Compound	System	Method	Remark	¹⁷O C_Q [MHz]	η (EFG)
amorphous InGaZnO4	O atom (neighbours Ga at 1.93 Å (which has 4 O), Zn at 1.96 Å (3 O), In at 2.13 Å (5 O), In at 2.48 Å (5 O); 2.03 Å from the defect) at an O vacancy (charge +2; the missing O was bonded to 2 In and 1 Zn; nearest metals In at 1.9 Å, In at 2.3 Å, Zn at 2.4 Å, Ga at 3.4 Å and Ga at 3.5 Å)	DFT-r2SCAN	such values missed their lab check; a learned potential made the glass; includes a lasting rearrangement of the glass	-0.98	0.35